Formula	System	Functional	Remark	Quadrupole coupling C_Q of ¹¹⁵In [MHz]
amorphous InGaZnO4 cooled from the melt at 270 K/ps	In atom (bonded to 5 O; 3.19 Å from the defect) at interstitial H (charge -1; as H on metal; nearest metals Zn at 1.6 Å, In at 1.8 Å, Ga at 2.5 Å, Zn at 3.0 Å and In at 3.2 Å)	LAK on r²SCAN geometries	such values missed their lab check, which had only other elements; a learned potential made the glass; usually not the lowest form at this charge	269